DFT results

Q: What does r2SCAN+rVV10 shifted to the HSE06 gap give for monoclinic sodium calcium neptunium selenide (Na2CaNpSe4) (P2/m)?
A: The static index of refraction (electronic only) is 2.33, the high-frequency dielectric constant is 5.44, the refractive index at 589 nm is 2.54, the long-wavelength Δn is 0.182, the refractive-index anisotropy at 589 nm is 0.266 and the optical absorption edge at 1 μm⁻¹ (direct transitions only) is 2.34 eV.

Task: estimate the r2SCAN shifted to the HSE06 gap with spin–orbit coupling result for monoclinic potassium actinium bismuth sulfide (K3Ac2BiS6) (C2/m).
Answer: static index of refraction (electronic only) 2.30, high-frequency dielectric constant 5.30, refractive index at 589 nm 2.48, long-wavelength Δn 0.141, refractive-index anisotropy at 589 nm 0.189 and Abbe number 8.4